1. cubic perovskite CsMgCl3 (Pm-3m): DFT (LDA) volume 24.2 Å³/atom
2. Mg2CdO3 (Immm): vdW-DF-cx volume 11.0 Å³/atom
3. rhombohedral Hf1 Se2 (R-3m, No. 166): optB88-vdW volume 26.1 Å³/atom
4. tetragonal Ca1 Ge2 Pt1 Si1 (I4mm, No. 107), +1.2% biaxial strain in the (110) plane: SCAN volume 18.9 Å³/atom
5. K2HfCl2I4 (C2/m): hybrid DFT (HSE06) volume 39.5 Å³/atom
6. orthorhombic C1 Si5 (Imm2, No. 44), at 6 GPa: DFT (PBEsol) volume 15.4 Å³/atom
7. rhombohedral Be1 Mg1 Te4 Zn2 (R3m, No. 160), -1.6% biaxial strain in the (10-10) plane: hybrid DFT (HSE06) volume 27.9 Å³/atom
8. Ti2TaMo3 (P3m1): EAM (force field) volume 16.7 Å³/atom